First-principles data

amorphous In-Ga oxide (In:Ga = 1:2), O atom (neighbours Ga at 1.86 Å (which has 4 O), In at 2.09 Å (5 O), In at 2.18 Å (4 O); 2.62 Å from the defect) at an O vacancy holding one H (charge -1; as H on metal; the missing O was bonded to 2 In and 1 Ga; nearest metals In at 1.6 Å, Ga at 1.8 Å, In at 2.5 Å, Ga at 3.1 Å and Ga at 3.3 Å) by r²SCAN ΔSCF (remark: not checked against measurements; a learned potential made the glass; metals trap two of the electrons, and in HSE06 such forms are almost never as stable as charge +1; without the cell's charged background, about 0.2 eV higher per unit of positive charge) → XPS chemical shift ΔEb of the O 1s level relative to its mean in the defect-free film -0.79 eV
Al₂O₃ on (001) silicon, O atom (bonded to 3 Al at 1.79 to 1.98 Å; 2.0 Å from the defect's centre; 2.5 Å into the amorphous Al2O3 from the interface) at an O vacancy (charge +2; 3.8 Å into the amorphous Al2O3 from the interface) in a stack by r²SCAN ΔSCF on HSE06 geometries (remark: atoms' shifts narrowly missed their lab check; one small model of the interface; includes a wider rearrangement of the stack; an unsure alignment) → O 1s binding energy shift with respect to the same atom without the defect 0.57 eV
OH-covered β-Ga₂O₃(010) (terminal hydroxyl density 5.8 nm⁻², bridging hydroxyl density 5.8 nm⁻²), O atom (in C4H10AlO; bonded to C and Al, and to Ga of the surface; accepting an H bond from O) of the adsorbed product of the step O-H* + AlMe2(OiPr) → O-AlMe(OiPr)* + CH4, 0.73 nm⁻² coverage by PBEsol ΔSCF on r²SCAN+rVV10 geometries (remark: not checked against measurements; the product may have lower forms) → O 1s core-level shift with respect to O bound to C and Al in gaseous dimethylaluminum isopropoxide -0.30 eV
amorphous In-Ga oxide (In:Ga = 1:5), O atom (neighbours Ga at 1.82 Å (which has 4 O), Ga at 1.96 Å (5 O), In at 2.04 Å (5 O)), defect-free, quenched sample 3 by HSE06 ΔSCF on r²SCAN geometries (remark: not checked against measurements; a learned potential made the glass) → XPS chemical shift ΔEb of the O 1s level relative to its mean in the defect-free film -0.43 eV
monoclinic ZrO2 (space group P21/c), Nb on Zr's site next to Si on Zr's site, charge +1, atom: O with 1 Si at 1.69 Å and 3 Zr at 2.41 to 2.84 Å, 1.7 Å from the defect by r²SCAN ΔSCF (remark: such values missed their lab check) → O 1s core-level shift relative to the same site in the perfect crystal 0.58 eV, O 1s core-level shift with respect to the site-averaged pristine bulk value 0.80 eV, initial-state O 1s binding-energy shift with respect to the corresponding site in the pristine crystal 0.32 eV, final-state contribution to the O 1s core-level shift relative to the same site in the perfect crystal 0.26 eV
amorphous 2:1:3 indium-gallium-zinc oxide, O atom (neighbours Ga at 1.85 Å (which has 4 O), In at 2.03 Å (4 O), In at 2.18 Å (5 O); 2.21 Å from the defect) at an O vacancy (charge +2; the missing O was bonded to 3 In and 1 Ga; nearest metals In at 2.2 Å, In at 2.3 Å, In at 2.5 Å, Ga at 2.6 Å and Ga at 3.1 Å) by r²SCAN ΔSCF (remark: not checked against measurements; a learned potential made the glass; without the cell's charged background, about 0.2 eV higher per unit of positive charge) → XPS chemical shift ΔEb of the O 1s level relative to its mean in the defect-free film 0.46 eV
α-cristobalite SiO2(101) with 4.9 single silanols per nm², O atom (in C12H21O5Ti; bonded to 2 O) of the adsorbed product of the step O-Ti(C5Me5)(OMe)2* + O3 → O-Ti(OMe)2(C5Me5O3)* (earlier: Ti(C5Me5)(OMe)3 binds at O-H and loses OMe as MeOH), coverage 0.61 per nm² by r²SCAN ΔSCF on r²SCAN+rVV10 geometries (remark: not checked against measurements; the product may have lower forms; less sure, as electrons probably drifted into a level that the hole pulls down) → ΔBE(O 1s) relative to the O atom bonded to 2 O atoms in O₃(g) -7.15 eV, final-state shift ΔEf of the O 1s level relative to O bonded to 2 O in gaseous O₃ -2.43 eV
amorphous In-Ga-O with In:Ga = 2:1, O atom (of a hydroxyl; neighbours Ga at 1.90 Å (which has 5 O), In at 2.19 Å (5 O); H at 0.981 Å; 0.98 Å from the defect) at interstitial H (charge -1; as a hydroxyl; nearest metals Ga at 2.3 Å, Ga at 2.4 Å, In at 2.6 Å, In at 2.8 Å and Ga at 3.0 Å) by LAK ΔSCF on r²SCAN geometries (remark: a learned potential made the glass; it may ionize in a larger cell; metals trap two of the electrons, and in HSE06 such forms are almost never as stable as charge +1; includes a lasting rearrangement of the glass; without the cell's charged background, about 0.2 eV higher per unit of positive charge) → XPS chemical shift ΔEb of the O 1s level relative to its mean in the defect-free film 0.39 eV
amorphous Ga-Zn oxide (Ga:Zn = 1:2), O atom (of a hydroxyl; neighbours Ga at 1.94 Å (which has 5 O), Ga at 2.03 Å (6 O), Zn at 2.10 Å (4 O); H at 0.973 Å; 0.97 Å from the defect) at interstitial H (charge +1; as a hydroxyl; nearest metals Ga at 2.5 Å, Zn at 2.6 Å, Zn at 2.7 Å, Ga at 2.8 Å and Zn at 3.0 Å) by r²SCAN ΔSCF (remark: a learned potential made the glass; includes a lasting rearrangement of the glass; without the cell's charged background, about 0.2 eV higher per unit of positive charge) → XPS chemical shift ΔEb of the O 1s level relative to its mean in the defect-free film 1.73 eV
amorphous HfO₂ film on amorphous In₃GaZn₂O₈, O atom (bonded to 3 Hf at 2.03 to 2.14 Å; 2.7 Å from the defect's centre; 4.0 Å into the amorphous HfO2 from the interface) at interstitial O (charge -2; 2.7 Å into the amorphous HfO2 from the interface) in a stack by HSE06 ΔSCF (remark: atoms' shifts narrowly missed their lab check; one small model of the interface; includes a wider rearrangement of the stack; atoms move off their sites) → O 1s binding energy shift with respect to the same atom without the defect -1.03 eV
amorphous Ga-Zn-O with Ga:Zn = 1:1, O atom (neighbours Ga at 1.88 Å (which has 4 O), Ga at 1.89 Å (4 O), Zn at 1.99 Å (4 O); 2.38 Å from the defect) at an O vacancy holding one H (charge +1; as H on metal; the missing O was bonded to 2 Ga and 2 Zn; nearest metals Ga at 1.8 Å, Ga at 2.1 Å, Zn at 2.4 Å, Zn at 2.4 Å and Zn at 3.5 Å) by LAK ΔSCF on r²SCAN geometries (remark: not checked against measurements; a learned potential made the glass; without the cell's charged background, about 0.2 eV higher per unit of positive charge) → XPS chemical shift ΔEb of the O 1s level relative to its mean in the defect-free film 0.28 eV
ZrSiO₄ (space group No. 141), pair made of a missing O atom and P replacing Si, charge +1, atom: O with 1 P at 1.60 Å and 2 Zr at 2.28 Å, 1.6 Å from the defect by PBEsol ΔSCF on r²SCAN geometries (remark: such values missed their lab check) → ΔBE(O 1s) vs. defect-free bulk 0.59 eV
HfO₂/SiO₂ gate stack on Si₀.₇₅Ge₀.₂₅(001) biaxially strained to Si, O atom (bonded to 2 Si at 1.61 to 1.63 Å with an angle of 149°; 2.2 Å from the defect's centre; at the Si0.75Ge0.25/SiO2 interface at the channel's lower face) at a Si dangling bond (backed by two Ge and one O) with added Br (charge 0; 0.6 Å into the amorphous SiO2 from the Si0.75Ge0.25/SiO2 interface at the channel's lower face) in a stack by HSE06 ΔSCF (remark: atoms' shifts narrowly missed their lab check; one small model of the interface; the alloy is an ordered stand-in) → O 1s binding energy shift with respect to the same atom without the defect 0.06 eV
amorphous 1:3:6 indium-gallium-zinc oxide, O atom (of a hydroxyl; neighbours Ga at 1.92 Å (which has 4 O), Zn at 2.05 Å (4 O), Zn at 2.16 Å (4 O); H at 1.005 Å; 1.01 Å from the defect) at an O vacancy holding two H (charge +2; as one H on metal and a hydroxyl; the missing O was bonded to 4 Zn; nearest metals Zn at 1.8 Å, Zn at 2.1 Å, Zn at 2.7 Å, Zn at 2.9 Å and Ga at 3.5 Å) by r²SCAN ΔSCF (remark: a learned potential made the glass; without the cell's charged background, about 0.2 eV higher per unit of positive charge) → XPS chemical shift ΔEb of the O 1s level relative to its mean in the defect-free film 2.02 eV
HfO₂/SiO₂/Si(001) stack (model 2), O atom (bonded to 2 Si at 1.63 to 1.64 Å with an angle of 149°; 2.0 Å from the defect's centre; at the Si/SiO2 interface at the channel's upper face) at a Si dangling bond (backed by two Si and one O) with added F (charge 0; 0.1 Å into the amorphous SiO2 from the Si/SiO2 interface at the channel's upper face) in a stack by HSE06 ΔSCF (remark: atoms' shifts narrowly missed their lab check; one small model of the interface) → O 1s binding energy shift with respect to the same atom without the defect 0.15 eV
wurtzite BeO, pair made of F replacing O and B replacing Be, charge 0, atom: O with 1 B at 1.45 Å and 2 Be at 1.59 to 1.60 Å, 1.5 Å from the defect by HSE06 ΔSCF on r²SCAN geometries (remark: such values missed their lab check) → ΔBE(O 1s) vs. defect-free bulk -0.60 eV
amorphous HfO2 on monolayer MoS2, O atom (bonded to 3 Hf at 2.12 to 2.29 Å; 0.0 Å from the defect's centre; 2.0 Å into the amorphous HfO2 from the interface) at an O dangling bond (backed by three Hf) (charge 0; spin moment 1 μB; 2.0 Å into the amorphous HfO2 from the interface) in a stack by HSE06 ΔSCF on HSE06+D3(BJ) geometries (remark: atoms' shifts narrowly missed their lab check; one small model of the interface; the mean of any spin-split line; the carrier is trapped on other atoms nearby) → O 1s binding energy shift with respect to the same atom without the defect -2.24 eV
amorphous In-Zn-O with In:Zn = 2:1, O atom (neighbours Zn at 1.92 Å (which has 4 O), Zn at 2.02 Å (5 O), In at 2.15 Å (5 O), In at 2.23 Å (6 O)), undefected host, quenched structure no. 7 by LAK ΔSCF on r²SCAN geometries (remark: not checked against measurements; a learned potential made the glass) → XPS chemical shift ΔEb of the O 1s level relative to its mean in the defect-free film 0.35 eV
amorphous In-Zn oxide (In:Zn = 1:2), O atom (neighbours Zn at 1.96 Å (which has 4 O), Zn at 2.01 Å (4 O), Zn at 2.02 Å (4 O), In at 2.13 Å (5 O)), defect-free, quenched sample 6 by HSE06 ΔSCF on r²SCAN geometries (remark: not checked against measurements; a learned potential made the glass) → XPS chemical shift ΔEb of the O 1s level relative to its mean in the defect-free film 0.33 eV
bare, unpassivated (110) InP, O atom (bonded to Mo, and to In of the surface; one of 2 alike) of intact adsorbed MoO2Cl2, 0.68 nm⁻² coverage by PBEsol ΔSCF on r²SCAN+rVV10 geometries (remark: not checked against measurements; less sure, as electrons probably drifted into a level that the hole pulls down) → O 1s binding energy shift relative to O bonded to Mo in gas-phase MoO₂Cl₂ -2.66 eV
SiO₂ on (001) silicon, O atom (bonded to 2 Si at 1.63 Å with an angle of 128°; 1.5 Å from the defect's centre; 1.8 Å into the amorphous SiO2 from the interface) at a regular Si-Si bond with added 2 F (charge 0; 1.1 Å into the amorphous SiO2 from the interface) in a stack by r²SCAN ΔSCF on HSE06 geometries (remark: atoms' shifts narrowly missed their lab check; one small model of the interface; atoms move off their sites) → O 1s chemical shift from the average binding energy in the bulk-like region of the amorphous SiO₂ in the absence of the defect -0.30 eV
monoclinic HfO₂, pair made of an interstitial F atom and Sr replacing Hf, charge -3, atom: O with 3 Hf at 1.97 to 2.85 Å, 1 O at 2.39 Å, 1 F at 2.41 Å and 1 Sr at 2.41 Å, 2.4 Å from the defect by PBEsol ΔSCF on r²SCAN geometries (remark: such values missed their lab check) → O 1s core-level shift relative to the same site in the perfect crystal -1.43 eV, O 1s core-level shift with respect to the site-averaged pristine bulk value -1.67 eV
non-crystalline Al₂O₃ on top of a single WSe₂ monolayer, O atom (bonded to 2 Al at 1.74 to 1.84 Å with an angle of 106°; 0.0 Å from the defect's centre; 1.4 Å into the amorphous Al2O3 from the interface) at an O dangling bond (backed by one Al) (charge -1; 1.4 Å into the amorphous Al2O3 from the interface) in a stack by r²SCAN ΔSCF on HSE06+D3(BJ) geometries (remark: atoms' shifts narrowly missed their lab check; one small model of the interface; includes a wider rearrangement of the stack; a bond of the stack has broken) → O 1s chemical shift from the average binding energy in the bulk-like region of the amorphous Al₂O₃ in the absence of the defect -2.29 eV
HfO₂ on (001) silicon, O atom (bonded to 1 Si at 1.63 Å and 1 Hf at 2.07 Å with an angle of 137°; 3.6 Å from the defect's centre; 0.9 Å into the amorphous HfO2 from the interface) at a Si dangling bond (backed by three Si) with added Cl (charge 0; at the interface) in a stack by PBEsol ΔSCF on HSE06 geometries (remark: atoms' shifts narrowly missed their lab check; one small model of the interface) → O 1s chemical shift from the average binding energy in the bulk-like region of the amorphous HfO₂ in the absence of the defect 0.29 eV, initial-state part of ΔEB(O 1s) w.r.t. the mean EB of interior sites in amorphous HfO₂ with the defect absent 0.37 eV, final-state contribution to the O 1s core-level shift relative to the mean line inside defect-free amorphous HfO₂ -0.08 eV
amorphous HfO2 on amorphous SiO2, O atom (bonded to 3 Hf at 2.04 to 2.11 Å; 3.1 Å from the defect's centre; 2.1 Å into the amorphous HfO2 from the interface) at interstitial H (charge -1; 5.2 Å into the amorphous HfO2 from the interface) in a stack by r²SCAN ΔSCF on HSE06 geometries (remark: atoms' shifts narrowly missed their lab check; one small model of the interface; includes a wider rearrangement of the stack) → O 1s binding energy shift with respect to the same atom without the defect -0.47 eV
SiO₂ on the (110) surface of Si₀.₇₅Ge₀.₂₅ constrained in plane to the silicon lattice, O atom (bonded to 2 Si at 1.62 Å with an angle of 138°; 2.2 Å from the defect's centre; 1.8 Å into the amorphous SiO2 from the interface) at a Si dangling bond (backed by two O and one Si) with added Cl (charge 0; 1.8 Å into the amorphous SiO2 from the interface) in a stack by PBEsol ΔSCF on HSE06 geometries (remark: atoms' shifts narrowly missed their lab check; one small model of the interface) → O 1s chemical shift from the average binding energy in the bulk-like region of the amorphous SiO₂ in the absence of the defect -0.46 eV, initial-state part of ΔEB(O 1s) w.r.t. the mean EB of interior sites in amorphous SiO₂ with the defect absent 0.18 eV, final-state contribution to the O 1s core-level shift relative to the mean line inside defect-free amorphous SiO₂ -0.64 eV
amorphous ZrO₂ film on amorphous Al₂O₃, O atom (bonded to 1 Al at 1.82 Å and 2 Zr at 2.09 to 2.11 Å; 2.4 Å from the defect's centre; at the interface) at an O vacancy (charge +1; spin moment 1 μB; 1.8 Å into the amorphous ZrO2 from the interface) in a stack by HSE06 ΔSCF (remark: atoms' shifts narrowly missed their lab check; one small model of the interface; the mean of any spin-split line) → O 1s binding energy shift with respect to the same atom without the defect 0.57 eV
amorphous InGaZnO₄ bearing 6.9 OH groups per square nanometer, O atom (in BClHO; bonded to H and B; donating an H bond to O) of the adsorbed product of the step O-BCl2* + H2O → O-BCl(OH)* + HCl (earlier: BCl3 binds at O-H and loses Cl as HCl), 0.86 nm⁻² coverage by r²SCAN ΔSCF on r²SCAN+rVV10 geometries (remark: not checked against measurements; one small patch, and a learned potential made the glass; the surface is metastable, as it has a lower form; the product may have lower forms) → EB(O 1s) − EB(O 1s of O bonded to 2 H in gas-phase H₂O) -3.07 eV, O 1s binding-energy shift excluding final-state relaxation, relative to O coordinated to 2 H in gaseous H₂O -0.37 eV, final-state effect on the O 1s core-electron binding energy shift from O bonded to 2 H in gaseous H₂O -2.70 eV
amorphous form of In₂O₃, O atom (neighbours In at 2.11 Å (which has 6 O), In at 2.14 Å (5 O), In at 2.15 Å (6 O), In at 2.25 Å (6 O)), undefected host, quenched structure no. 6 by r²SCAN ΔSCF (remark: not checked against measurements; a learned potential made the glass) → XPS chemical shift ΔEb of the O 1s level relative to its mean in the defect-free film 0.43 eV
monoclinic ZrO2(010) between TiN(001) electrodes with 5.5 more O per nm², O atom (bonded to 1 C at 1.30 Å, 1 Ti at 2.08 Å and 1 Zr at 2.18 Å; bonded to the added C; 1.7 Å into the monoclinic ZrO2(010) from the electrode's outer plane) at interstitial C (1.3 Å outside the electrode's outer plane) in a stack by r²SCAN ΔSCF (remark: atoms' shifts narrowly missed their lab check; one small model of the interface) → O 1s binding energy shift with respect to the same atom without the defect 2.81 eV
W(110) surface with a 1/2 ML (2×1) oxygen overlayer in threefold sites, O atom (in O2Ru; bonded to Ru, and to 3 W of the surface) of reacted RuO4 (split into O2Ru (on W) and 2 × O (on W)), 0.88 nm⁻² coverage by PBEsol ΔSCF on r²SCAN+rVV10 geometries (remark: not checked against measurements; other products may be lower) → O 1s binding energy shift relative to O bonded to Ru in gas-phase RuO₄ (work function of the adsorbate-free surface added) -3.33 eV
fluorinated bixbyite Y2O3(111), with 3.1 bridging F per nm², O atom (in C2H3O2; bonded to C, and to 2 Y of the surface) of reacted acetic acid (split into C2H3O2 (on Y) and H (on O)), coverage 0.52 per nm² by HSE06 ΔSCF on r²SCAN+rVV10 geometries (remark: not checked against measurements; other products may be lower) → O 1s binding energy shift relative to O bonded to C in gas-phase AcOH -1.59 eV